First-principles data

Calculations on tetragonal ZnGaAlS4 [I-4] with r²SCAN yield a DOS effective mass md* of the conduction band of 0.29 m_0, an effective density of states in the conduction band at room temperature of 3.9e+18 cm⁻³, an E_CB2 − E_CB1 of 0.14 eV, a mh* of 1.2 m_0, a density of states effective mass of holes of 2.9 m_0 and a valence band effective density of states Nv at room temperature of 1.2e+20 cm⁻³. With r²SCAN, we obtain for tetragonal Na6ZrO5 [I4mm] a DOS effective mass md* of the conduction band of 0.47 m_0, an effective density of states in the conduction band at room temperature of 8.2e+18 cm⁻³, an E_CB2 − E_CB1 of 2.56 eV, a mh* of 4.0 m_0, a density of states effective mass of holes of 3.9 m_0 and a valence band effective density of states Nv at room temperature of 1.9e+20 cm⁻³. With r²SCAN, we obtain for CePa2O7 [R-3m] a DOS effective mass md* of the conduction band of 19 m_0, an effective density of states in the conduction band at room temperature of 2.1e+21 cm⁻³, an E_CB2 − E_CB1 of 0.00 eV, a mh* of 4.4 m_0, a density of states effective mass of holes of 15 m_0 and a valence band effective density of states Nv at room temperature of 1.5e+21 cm⁻³. Calculations on rhombohedral KLuTe2 [R-3m] with r2SCAN+rVV10 yield a DOS effective mass md* of the conduction band of 1.4 m_0, an effective density of states in the conduction band at room temperature of 4e+19 cm⁻³, an E_CB2 − E_CB1 of 1.66 eV, a mh* of 0.49 m_0, a density of states effective mass of holes of 0.99 m_0 and a valence band effective density of states Nv at room temperature of 2.5e+19 cm⁻³. Calculations on monoclinic CaFe2I8 [C2/m] with r2SCAN+U+rVV10 yield a DOS effective mass md* of the conduction band of 8.3 m_0, an effective density of states in the conduction band at room temperature of 6e+20 cm⁻³, an energy of the next same-spin conduction band above the lowest conduction band of 0.00 eV, a mh* of 3.2 m_0, a density of states effective mass of holes of 4.6 m_0 and a valence band effective density of states Nv at room temperature of 2.4e+20 cm⁻³. Calculations on monoclinic Bi14Mo5O36 [C2] with r²SCAN yield a DOS effective mass md* of the conduction band of 5.2 m_0, an effective density of states in the conduction band at room temperature of 3e+20 cm⁻³, an E_CB2 − E_CB1 of 0.00 eV, a mh* of 18 m_0, a density of states effective mass of holes of 15 m_0 and a valence band effective density of states Nv at room temperature of 1.5e+21 cm⁻³. With r²SCAN, we obtain for triclinic Ag2Cr2O7 [P-1] a DOS effective mass md* of the conduction band of 9.0 m_0, an effective density of states in the conduction band at room temperature of 6.7e+20 cm⁻³, an E_CB2 − E_CB1 of 0.02 eV, a mh* of 3.3 m_0, a density of states effective mass of holes of 5.0 m_0 and a valence band effective density of states Nv at room temperature of 2.8e+20 cm⁻³. With r²SCAN, we obtain for orthorhombic Cu2MnSiS4 [Pmn21] a DOS effective mass md* of the conduction band of 4.3 m_0, an effective density of states in the conduction band at room temperature of 2.2e+20 cm⁻³, an energy of the next same-spin conduction band above the lowest conduction band of 0.07 eV, a mh* of 1.7 m_0, a density of states effective mass of holes of 1.8 m_0 and a valence band effective density of states Nv at room temperature of 6.1e+19 cm⁻³. With r2SCAN+rVV10, we obtain for Rb2AsHCl6 [Cm] a DOS effective mass md* of the conduction band of 1.9 m_0, an effective density of states in the conduction band at room temperature of 6.8e+19 cm⁻³, an E_CB2 − E_CB1 of 0.54 eV, a mh* of 2.3 m_0, a density of states effective mass of holes of 3.6 m_0 and a valence band effective density of states Nv at room temperature of 1.7e+20 cm⁻³. Calculations on trigonal CsPmGeBr6 [P312] with r2SCAN+rVV10 yield a DOS effective mass md* of the conduction band of 2.5 m_0, an effective density of states in the conduction band at room temperature of 1e+20 cm⁻³, an E_CB2 − E_CB1 of 0.24 eV, a mh* of 8.3 m_0, a density of states effective mass of holes of 8.7 m_0 and a valence band effective density of states Nv at room temperature of 6.4e+20 cm⁻³. Calculations on triclinic PtRhF6 [P-1] with r²SCAN yield a DOS effective mass md* of the conduction band of 6.0 m_0, an effective density of states in the conduction band at room temperature of 3.7e+20 cm⁻³, an energy of the next same-spin conduction band above the lowest conduction band of 0.15 eV, a mh* of 7.1 m_0, a density of states effective mass of holes of 5.7 m_0 and a valence band effective density of states Nv at room temperature of 3.4e+20 cm⁻³. Calculations on monoclinic Tl2(OH)Br [P21/m] with r2SCAN+rVV10 yield a DOS effective mass md* of the conduction band of 0.54 m_0, an effective density of states in the conduction band at room temperature of 1e+19 cm⁻³, an E_CB2 − E_CB1 of 0.00 eV, a mh* of 0.74 m_0, a density of states effective mass of holes of 1.1 m_0 and a valence band effective density of states Nv at room temperature of 3.1e+19 cm⁻³.